r2SCAN run on a-InZnO (In:Zn = 1:2), Zn atom (bonded to 4 O; 3.51 Å from the defect) at an O vacancy with two H 4.1 and 4.2 Å away (charge 0; as two H on metals; the missing O was bonded to 4 In; the metals nearest to the vacant site are In at 2.3 Å, In at 2.6 Å, In at 2.6 Å, In at 2.8 Å and Zn at 3.0 Å) (remark: such values missed their lab check; a learned potential made the glass) finished: C_Q(⁶⁷Zn) = 32.3 MHz, asymmetry ηQ of the quadrupole coupling tensor = 0.58
rev-vdW-DF2 run on bare (0001)-oriented titanium surface, ordered monolayer of the amine C4H11N (R-NH2 → RNH2*, R = butyl), grafting density 5.39 molecules/nm², 2 per simulation cell (remark: not checked against measurements; r2SCAN+rVV10's magnetism here may be an artefact) finished: work function of the surface without the monolayer = 4.59 eV
LDA run on Y,P co-doped antipolar orthorhombic Pbca HfO2 with 3.12% Y and 3.12% P on the cation sites, σ = 0, single SQS configuration, Hf30YPO64 (remark: not checked against measurements) finished: shortest edge length of the pseudo-cubic unit cell = 4.955 Å, intermediate pseudocubic lattice constant = 5.026 Å, long-axis lattice parameter of the pseudocubic cell = 5.193 Å
r2SCAN+rVV10 run on LaF3(0001), ligand transfer F* + Ga(CH3)3 → CH3* + GaF(CH3)2, which hands CH3 to a top La atom (originally bonded to 9 F), 1.33 nm² cell finished: r(C-La) at the TS, bond formed = 2.59 Å, r(Ga-F) at the TS, bond formed = 1.92 Å, r(Ga-C) at the TS, bond broken = 3.01 Å, lower limit of the imaginary vibrational frequency at the transition state = 84 1/cm
HSE06 (partly with r2SCAN force constants) + T-matrix and Boltzmann transport run on wurtzite ZnO (space group P63mc), Pb on Zn's site, neutral, 1e20 defects/cm³, averaged over directions (remark: the same calculation in r2SCAN missed its lab check) finished: phonon thermal conductivity kph at room temperature for a Casimir length of 20 nm = 9.08 W/(m·K), phonon thermal conductivity kph at room temperature for a Casimir length of 100 nm = 15.4 W/(m·K), phonon thermal conductivity kph at room temperature for a Casimir length of 1000 nm = 20.9 W/(m·K)
LAK on r2SCAN geometries run on a-InGaO (In:Ga = 1:1), O atom (bonded to 1 In and 2 Ga; 3.67 Å from the defect) at an O vacancy with one H 2.6 Å away (charge -1; as H on metal; the missing O was bonded to 2 In and 1 Ga; the metals nearest to the vacant site are Ga at 1.6 Å, In at 1.9 Å, In at 2.0 Å, Ga at 3.6 Å and In at 3.7 Å) (remark: such values missed their lab check; a learned potential made the glass; metals trap two of the electrons, and in HSE06 such forms are almost never as stable as charge +1) finished: C_Q(¹⁷O) = 4.92 MHz
PBEsol on rescaled r2SCAN geometries run on Mo3Si (space group Pm-3n, no. 223), isolated 1.16 nm thick (100) slab, 9 atomic layers thick, with two Mo/Si-terminated surfaces (remark: this method missed its lab check on elements' work functions) finished: electron work function = 4.69 eV
harmonic transition-state theory on optB88-vdW//rev-vdW-DF2 run on decomposition of Si2Cl6* to SiCl2SiCl3* + Cl* over Co/Si-terminated CoSi(100) in the presence of coadsorbed CH2CHCH2 (2.6 nm⁻²), A = 1.17 nm² (remark: the same calculation in rev-vdW-DF2 missed its lab check on clean surfaces' barriers; it may split as it lands; may be too fast, as any rise to the separated fragments isn't counted) finished: log10(k1/s⁻¹), forward step, T = 200 °C = 10.8, log10(k1/s⁻¹), forward step, T = 300 °C = 11.1, log10(k1/s⁻¹), forward step, T = 400 °C = 11.4
ωB97M-V//r2SCAN+rVV10 run on ScF3(100) at its fivefold site, reaction Sc* + F* + NH3(g) → Sc(NH2)* + HF(g) at a top Sc atom (originally bonded to 5 F), cell area 1.62 nm² (remark: not checked against measurements; includes a rearrangement of the surface) finished: reaction energy ΔE for taking up the ligand = 0.91 eV
BEEF-vdW on rev-vdW-DF2 geometries run on bare AlN(10-10), ordered monolayer of the amine C8H19N (R-NH2 → RNH2*, R = octyl) (remark: this kind of calculation missed its lab check; at one density or more, protons moved, so the layer isn't quite the equation's product) finished: molecular areal density of lowest energy per molecule (candidates 2.59, 3.24 and 4.32) = 2.59 molecules/nm²
rev-vdW-DF2 run on the reaction SiBr3Cl* → SiBr2Cl* + Br* on Si-terminated HfSi(210) (axes b < c < a) (remark: this method missed its lab check) finished: forward barrier Ea,fwd, referenced to the adsorbed reactant = 0.11 eV, energy of the activated complex relative to the reactant in the gas phase = -0.77 eV
DD-PBE0 on HSE06 geometries run on Ge-I, interstitial Cr, lattice fixed at experiment, charge +1, spin S = 5/2, close to Td symmetry finished: total spin population on the Cr atoms = 4.00 electrons, total spin population on the Ge atoms = 1.00 electrons
HSE06 run on B1 MgO, Mg-site vacancy next to Na on the Mg site, charge -1, spin 1, about C2v symmetry, nucleus: Na with 6 O at 2.21 to 2.25 Å, part of the defect, 2.25 Å from the atom with the most spin finished: ²³Na NQCC = -2.19 MHz, asymmetry of the EFG tensor = 0.50, site spin magnetisation (Voronoi-cell integration) = -0.001 electrons, s contribution to the site's PAW-sphere spin magnetisation = -0.001 electrons, local p-channel spin population (PAW-sphere projection) = -0.001 electrons
TASK run on interstitial O near the interface of SiO2 on the polar faces of GaN, 0.8 Å into the amorphous SiO2 from interface 1, the Ga face, (0001), of GaN against SiO2, bonded to 2 Ga + 1 Si at charge +1, bonded to 1 Ga + 1 Si at charge -2 (remark: one site in one model; the defect moves or rebonds away from this site; the same calculation in HSE06 missed its lab check) finished: defect transition level (0/-2) above EV of GaN = 1.28 eV
RPBE//rev-vdW-DF2 run on reaction Rh(C2H4)2(acac)* → Rh(C2H4)2* + acac* on Rh(211) precovered with 7.9 O per nm², 1.78 nm² cell, acac: acetylacetonate (remark: the barrier may be too high, as the path starts above the reactants' lowest state; the saddle has no imaginary mode on a rigid slab; the layer rearranges into a higher form than its reference, and a lower one may exist; any barrier to entering the layer is left out; DFT didn't follow the whole path) finished: energy of the activated complex relative to the reactant in the gas phase = 2.89 eV
DD-PBE0 on HSE06 geometries run on 4H-SiC (space group P63mc), F on C's site next to vanadium (V, which isn't a vacancy) on Si's site, 4H polytype, charge -1, spin 3/2, on the hexagonal site of Si and the quasi-cubic site of C, about Cs symmetry, nucleus: Si with 3 C at 1.86 to 1.93 Å, 2.77 Å from the atom with the most spin, mean of 2 alike (remark: the isotropic part lacks core polarization) finished: isotropic part of the ²⁹Si hyperfine tensor = -38.0 MHz, axial spin-dipolar term b of the ²⁹Si A-tensor (A∥ = a_iso + 2b) = -6.25 MHz
r2SCAN ΔSCF on r2SCAN+rVV10 geometries run on bare (110)-oriented tantalum surface, Br atom (bonded to 4 Ta of the surface) of reacted HBr (split into Br (on Ta) and H (on Ta)), θ = 0.81 nm⁻² (remark: other products may be lower) finished: EB(Br 3d5/2) (EF = 0, calibrated to one experimental line) = 70.11 eV
rev-vdW-DF2 run on additional Cl atom adsorbed on the Si-terminated (10-12) surface of TaSi2 carrying 7.9 preadsorbed Cl per nm², A = 1.53 nm² (remark: this method missed its lab check on clean surfaces; the surface itself rearranges; the layer rearranges into a lower form than its reference; the layer has a lower arrangement that the search missed; may include a further rebuilding of the surface) finished: adsorption energy (negative values indicate binding) = -2.91 eV, ΔΔE_ads vs. clean surface (positive = weaker binding) = 0.71 eV
r2SCAN+rVV10 run on Pca2₁ Hf0.5Zr0.5O2 with La on 12.5% and W on 6.25% of the cation sites, zero stress, single Hf13Zr13La4W2O64 SQS, lowest-energy unconstrained switching path found, 32 f.u. reversed finished: VTS per cation = 35.28 Å^3, theoretical VBM–CBM gap (at the transition state) = 2.9 eV
HSE06 run on sinoite (Si2N2O), N-on-O antisite defect next to C on the N site, charge -1, spin 1/2, about C1 symmetry, nucleus: Si with 1 O at 1.63 Å, 2 N at 1.72 to 1.74 Å and 1 C at 1.79 Å, 1.79 Å from the atom with the most spin (remark: the isotropic part lacks core polarization) finished: isotropic part of the ²⁹Si hyperfine tensor = 37.7 MHz, axial spin-dipolar term b of the ²⁹Si A-tensor (A∥ = a_iso + 2b) = -1.65 MHz
ωB97X-D3(BJ) run on the gas-phase protolysis BCl(NH2)2 + NH3 → B(NH2)3 + HCl finished: ΔrS(298 K, 1 bar) = 12.3 J/(mol K), ΔZPE of reaction = -10.5 kJ mol⁻¹
PBEsol on HSE06+D3(BJ) geometries run on a-HfO2/ML-WSe2, interstitial H (charge +1; 6.7 Å into the amorphous HfO2 from the interface; nearest its centre are H at 0.0 Å, O at 1.0 Å and O at 1.7 Å) in a stack (remark: atoms' shifts narrowly missed their lab check; one small model of the interface; includes a wider rearrangement of the stack) finished: change in initial-state Hf 4f binding energy caused by the defect at one atom 3.1 Å from its centre = 0.17 eV, initial-state ΔBE(O 1s) due to the defect (single atom, lower ΔBE of 2 site types 3.2 Å from defect center) = 0.12 eV, initial-state O 1s core-electron binding energy shift (ΔCEBE) induced by the defect on one atom lying 3.2 Å from its centre, the higher in value of 2 classes at that radius = 0.21 eV, change in initial-state Hf 4f binding energy caused by the defect at one atom 3.2 Å from its centre = 0.16 eV
rev-vdW-DF2//r2SCAN+rVV10 run on hydroxylated rutile-phase SnO2(110) bearing 4.7 terminal and 4.7 bridging OH groups per nm², reaction O-H* + Sn(hmds)2 → O-Sn(hmds)* + SiMe3(NHSiMe3) (first ligand exchange; hmds = bis(trimethylsilyl)amido), surface supercell of 1.29 nm² (remark: r2SCAN+rVV10 missed its lab check on barriers; crowded by its periodic images; other bonds change too; sensitive to the slab's thickness) finished: activation energy from the adsorbed state = 0.26 eV, apparent activation energy (TS relative to the separated reactants) = -0.88 eV, barrier for the back reaction of the adsorbed products = 0.72 eV
r2SCAN molecular dynamics run on O/Ru(10-10) at a coverage of 6.5 atoms/nm², recoil ejection of O from the surface, outermost O atom with 3 O-Ru bonds to the surface, 6.101 eV recoil along the outward surface normal, 0.92 nm² cell, 0 K, single trajectory finished: upward displacement of the O atom at 6.56 fs = 0.53 Å, upward displacement of the O atom at 14.88 fs = 1.06 Å, upward displacement of the O atom at 25.95 fs = 1.56 Å, upward displacement of the O atom at 39.97 fs = 2.02 Å, upward displacement of the O atom at 62.83 fs = 2.55 Å
transition-state theory on PBEsol run on single Co adatom at a triangular-microfacet step edge (B step) on the (111) face of Pd (remark: the same calculation in r2SCAN+rVV10 missed its lab check on barriers; the adatom is metastable, as it's lower once it enters or rearranges the surface) finished: ledge-diffusion hop rate per path along the step bottom at 25 °C = 1.4e+07 s⁻¹, ledge-diffusion hop rate per path along the step bottom at 100 °C = 1.5e+08 s⁻¹, ledge-diffusion hop rate per path along the step bottom at 250 °C = 2.3e+09 s⁻¹, ledge-diffusion hop rate per path along the step bottom at 400 °C = 1.1e+10 s⁻¹
optB86b-vdW on r2SCAN geometries run on CoSi2 (space group Fm-3m, no. 225), interstitial Cr (remark: not checked against measurements) finished: heat of solution of Cr from bulk chromium = -0.39 eV
transition-state theory on r2SCAN+rVV10 run on β-phase Si3N4(0001) at coverages of 6.0 NH2 nm⁻² and 6.0 NH nm⁻², reaction N-SiH2(NHtBu)* + N → N-SiH(NHtBu)* + NH (hydrogen abstraction by a radical; following N-H* + SiH2(NHtBu)2 → N-SiH2(NHtBu)* + tBuNH2; the grafted Si is bonded to one NH of the surface), simulation cell of area 1.50 nm² (remark: not checked against measurements) finished: log10(kf/s⁻¹) at 300 °C starting from the adsorbed pre-reaction complex = 9.5
HSE06 run on near-interface V_Ga at Al2SiO5/GaN(0001), 3.5 Å deep in GaN, interface 1, Ga-face (0001) GaN/Al2SiO5 (remark: one site in one model; this method missed its lab check) finished: defect transition level (-2/-3) above EV of GaN = 2.41 eV
DD-PBE0 on HSE06 geometries run on ZrHfO4 (space group Pc, no. 7), Y on the Zr site next to Ta on the Hf site, polar orthorhombic phase, Hf and Zr in alternate (001) planes, charge +1, spin 1/2, about C1 symmetry, nucleus: Y with 8 O at 2.19 to 3.02 Å, part of the defect, 2.38 Å from the atom with the most spin (remark: a lower, rearranged state exists) finished: site spin magnetisation (Voronoi-cell integration) = -0.002 electrons
HSE06//r2SCAN+rVV10 run on GaN(0001) at θ(F) = 0.75 ML with respect to top-layer Ga, with 1.9 × 10¹⁴ HF cm⁻² adsorbed, reaction HF(g) → HF(surface, split or whole), cell area 1.05 nm² (remark: not checked against measurements; a rebuilt layer, which a real surface needn't reach; the polar slab has an unscreened field) finished: avg. reaction energy, zero to current coverage = -1.28 eV, mean energy of reaction for raising the coverage from 1.0 per nm² to this value = -1.68 eV
rev-vdW-DF2 run on reaction AlCl3* → AlCl2* + Cl* on Al-terminated γ-TiAl(110) precovered with 4.4 N(CH3)2 per nm², A = 1.37 nm² (remark: this method missed its lab check on clean surfaces' barriers; the surface itself rearranges; the layer rearranges into a higher form than its reference, and a lower one may exist; the saddle has no imaginary mode on a rigid slab) finished: forward barrier Ea,fwd, referenced to the adsorbed reactant = 0.33 eV
DLPNO-CCSD(T)/CBS//B3LYP-D4 plus ωB97M-V/SMD solvation run on the aqueous cleavage of the Si-Si bond of SiHF2-SiH3 (a cluster model of silicon) by NH2O⁻, 3 further explicit waters, etchant at 1 mol/L, associative path (remark: this method missed its lab check) finished: ΔG‡ at 25 °C (maximum rise in G from the reactants or any prior minimum) = 59.0 kJ mol⁻¹, log₁₀(k_TST/s⁻¹) per bond (25 °C, [etchant] = 1 M) = 2.5